Simulation summary

Pt3Au5 (Cmmm); EAM (force field) (remark: doubtful: it relaxed to a cell whose proportions differ from the given one's by over 8%); lowest q = 0 optical phonon frequency ν_opt (minus sign if imaginary) 47.96 cm-1
Cd6BeS3Te4 (R3m); DFT (r2SCAN); V/N 29.1 A^3/atom
AgAuZnSiS4 (I-4); DFT (r2SCAN); V/N 20.5 A^3/atom
LaSnSbO6 (P-31c); MACE-MPA-0 (machine-learned potential); Voigt–Reuss–Hill shear modulus 53.71 GPa; VRH Young's modulus 140.8 GPa; highest phonon frequency at q = 0 for the cell used in the calculation 637.7 cm-1; energy difference ΔE with respect to the P312 ordered configuration -1.170 meV per atom; Poisson's ratio (Voigt–Reuss–Hill average) 0.310; vL (polycrystal) 5.704 km/s
ZnPb3Se2Te2 (R3m); PET-MAD-S 1.6 (machine-learned potential); V/N 30.5 A^3/atom
AuRhGeS4 (Imma), -2.25% equibiaxial strain in (100), other strain components zero; hybrid DFT (HSE06) (remark: doubtful: two programs disagree under PBEsol); ΔE vs. the undeformed cell 15.81 meV per atom
MnFe5Co2 (I4/mmm); optPBE-vdW; magnetization M 2.10 Bohr magnetons per atom
RuNiGe2Si2 (R-3m); MVS; electronic DOS in a window of about ±0.2 eV centered on the Fermi energy 0.365 states/eV per atom
AmOCl (P4/nmm), +2.25% uniaxial strain along [110]; PBEsol+SOC (remark: doubtful); electronic DOS in a window of about ±0.2 eV centered on the Fermi energy 1.548 states/eV per atom
tantalum (Ta) (Im-3m), ε_biax = +1% in the (111) plane; DFT (r2SCAN); cell length a 3.314 angstrom; volumetric mass density 16.51 g/cc; average nearest-neighbor distance 2.830 angstrom; d_min(Ta–first shell) 2.830 angstrom; largest Ta–ligand distance in the first coordination shell 2.884 angstrom; lattice strain Δd/d0 of the (111) planes -1.113 %; vs measured: unstrained Ta (bcc, Im-3m): a = 3.29 Å (298 K); unstrained Ta (cubic, Im-3m): density 16.6 g/cm³
CoSn4 (P4/nbm), +1% biaxial strain in the (001) plane, other dimensions held; DFT (r2SCAN); mean in-plane stress σ∥ (positive = tensile) 1.811 GPa
carbon ditelluride (CTe2) (Pbcn), ε_biax = -1.6% in the (001) plane; HSE06+D3; cell length a 6.522 angstrom; length of lattice vector b 8.433 angstrom; c-axis length 8.251 angstrom; volumetric mass density 3.911 g/cc; average nearest-neighbor distance 1.896 angstrom; d_min(C–first shell) 1.896 angstrom
Ti2BiSb3 (Fmm2); hybrid DFT (HSE06) (remark: doubtful: it includes the strain energy of another functional's geometry); formation enthalpy -0.39 eV atom⁻¹
PtFeCo6 (Cmmm); DFT (r2SCAN); magnetization M 1.83 Bohr magnetons per atom
Mn3Se4 (Fd-3m); DFT-PBEsol (remark: not the ground state); V/N 19.1 A^3/atom
Cr4Mo3 (C2/m), +1.5% biaxial strain in the (001) plane; DFT-PBEsol; electronic DOS in a window of about ±0.2 eV centered on the Fermi energy 0.772 states/eV per atom; ΔE vs. the undeformed cell 7.943 meV per atom; mean in-plane stress σ∥ (positive = tensile) 6.764 GPa